{"formula": "Sn2TaSe4Te2", "sg": "P3m1", "xc": "LDA", "electronic density of states near the Fermi level (within about 0.2 eV) [states/eV per atom]": 0.406}
{"formula": "Heusler MgPd2Sb", "xc": "r²SCAN-L", "electronic density of states near the Fermi level (within about 0.2 eV) [states/eV per atom]": 0.323, "average Fermi velocity [10⁵ m/s]": 7.938}